First-principles data

Mg₂SeS (101) (space group No. 62); r²SCAN; surface energy: 0.5 J/m2
CsBaCaH₃S (001) (space group No. 107); r²SCAN (remark: may be polar); surface energy: 0.3 J/m2
InAlCl4 (space group P21/c); HSE; calculated least direct gap: 5.07 eV; calculated band gap with spin-orbit coupling: 4.99 eV
TiCoPtGa (space group No. 216), neutral Ga vacancy defect; r²SCAN; change of the net moment by a vacancy: -2.91 μB
RbHf₅Ti₂N₈ (0001) (space group No. 187); r²SCAN; work function: 2.2 eV
Pb₇LaGdTh₇Cl₄₈ (space group No. 1); r²SCAN+rVV10; volume: 31 Å³/atom
Dy4InGa3O12 (space group Ia-3); r²SCAN; volume: 13 Å³/atom
CrW₂O₉ (001) (space group No. 2); band alignment in G0W0 (on r²SCAN's bands) (remark: the crystal distorts in a learned potential); ionisation energy by G0W0: 9.79 eV; electron affinity by G0W0 at the most stable face: 6.12 eV